First-principles data

orthorhombic Al4 Cu1 Rh3 in Pmmm, orthorhombic by DFT (r2SCAN) → average net Bader charge per Rh atom -2.26 e, average net Bader charge per Cu atom -1.13 e, average net Bader charge per Al atom 1.98 e
rhombohedral La1 S1 Se1 Y1 in R3m, rhombohedral by DFT (r2SCAN) → average net Bader charge per La atom 1.46 e, average net Bader charge per Y atom 1.77 e, average net Bader charge per Se atom -1.50 e, average net Bader charge per S atom -1.73 e
Cs3Hg2CdCl9 in P-3m1 by r2SCAN+rVV10 → average net Bader charge per Cs atom 0.88 e, average net Bader charge per Hg atom 0.97 e, average net Bader charge per Cd atom 1.23 e, average net Bader charge per Cl atom -0.65 e
thortveitite-type In2Ge2O7 in C2/m by DFT (r2SCAN) → average net Bader charge per In atom 2.05 e, average net Bader charge per Ge atom 2.54 e, average net Bader charge per O atom -1.31 e
orthorhombic Au13 Cu3 in Amm2, orthorhombic by DFT (r2SCAN) → average net Bader charge per Cu atom 0.41 e, average net Bader charge per Au atom -0.09 e
rhombohedral Fe1 Se5 Zn4 in R3m, rhombohedral by DFT (r2SCAN) → average net Bader charge per Zn atom 0.83 e, average net Bader charge per Fe atom 0.96 e, average net Bader charge per Se atom -0.86 e
hexagonal Cu3 Ga2 Y1 in P63/mmc, hexagonal by DFT (r2SCAN) → average net Bader charge per Y atom 1.70 e, average net Bader charge per Cu atom -0.34 e, average net Bader charge per Ga atom -0.34 e
Cs3MoS3 in C2/m by r2SCAN+rVV10 → average net Bader charge per Cs atom 0.79 e, average net Bader charge per Mo atom 1.07 e, average net Bader charge per S atom -1.15 e
monoclinic Mg1 O4 V2 in C2/c, monoclinic by r2SCAN+U → average net Bader charge per Mg atom 1.75 e, average net Bader charge per V atom 1.92 e, average net Bader charge per O atom -1.40 e
RbAuO2 in Cmcm by DFT (r2SCAN) → average net Bader charge per Rb atom 0.87 e, average net Bader charge per Au atom 1.07 e, average net Bader charge per O atom -0.97 e
hexagonal Ge3 La3 Y2 in P63/mcm, hexagonal by DFT (r2SCAN) → average net Bader charge per La atom 1.14 e, average net Bader charge per Y atom 1.45 e, average net Bader charge per Ge atom -2.07 e
orthorhombic Nb1 Pt2 Sn2 Y1 in Pmn21, orthorhombic by DFT (r2SCAN) → average net Bader charge per Y atom 1.73 e, average net Bader charge per Nb atom 1.45 e, average net Bader charge per Pt atom -1.76 e, average net Bader charge per Sn atom 0.17 e
tetragonal O1 Pu1 Tl1 in P4/nmm, tetragonal by DFT (r2SCAN) → average net Bader charge per Tl atom -0.49 e, average net Bader charge per Pu atom 1.82 e, average net Bader charge per O atom -1.33 e
Ca5Zn in P4/mmm by DFT (r2SCAN) → average net Bader charge per Ca atom 0.41 e, average net Bader charge per Zn atom -2.05 e
LaCuMnSe3 in P21/m by DFT (r2SCAN) → average net Bader charge per La atom 1.81 e, average net Bader charge per Cu atom 0.30 e, average net Bader charge per Mn atom 1.20 e, average net Bader charge per Se atom -1.10 e
monoclinic Al2 Ga1 La8 in C2/m, monoclinic by DFT (r2SCAN) → average net Bader charge per La atom 0.65 e, average net Bader charge per Ga atom -1.81 e, average net Bader charge per Al atom -1.69 e
Rh5AuIn4 in P4/mmm by DFT (r2SCAN) → average net Bader charge per Rh atom -0.52 e, average net Bader charge per Au atom -0.26 e, average net Bader charge per In atom 0.71 e
triclinic Ce1 Cu1 F8 Rb2 in P-1, triclinic by r2SCAN+U → average net Bader charge per Rb atom 0.92 e, average net Bader charge per Ce atom 2.66 e, average net Bader charge per Cu atom 1.41 e, average net Bader charge per F atom -0.74 e
tetragonal Na1 Pa2 Rb1 S5 in I4/mcm, tetragonal by r2SCAN+rVV10 → average net Bader charge per Rb atom 0.83 e, average net Bader charge per Na atom 0.84 e, average net Bader charge per Pa atom 2.17 e, average net Bader charge per S atom -1.20 e
BiCrTaO6 in Cmm2 by r2SCAN+U → average net Bader charge per Bi atom 2.33 e, average net Bader charge per Cr atom 1.94 e, average net Bader charge per Ta atom 3.01 e, average net Bader charge per O atom -1.21 e
tetragonal Al2 Cu4 Sr1 in I4/mcm, tetragonal by DFT (r2SCAN) → average net Bader charge per Sr atom 1.32 e, average net Bader charge per Cu atom -0.92 e, average net Bader charge per Al atom 1.17 e
Y7Co2Se2 in Imm2 by DFT (r2SCAN) → average net Bader charge per Y atom 1.21 e, average net Bader charge per Co atom -2.62 e, average net Bader charge per Se atom -1.63 e
tetragonal Rh1 Ru2 Y5 in I4/mcm, tetragonal by DFT (r2SCAN) → average net Bader charge per Y atom 1.39 e, average net Bader charge per Ru atom -2.11 e, average net Bader charge per Rh atom -2.74 e
SrGe7N10 in Pc by DFT (r2SCAN) → average net Bader charge per Sr atom 1.65 e, average net Bader charge per Ge atom 2.15 e, average net Bader charge per N atom -1.67 e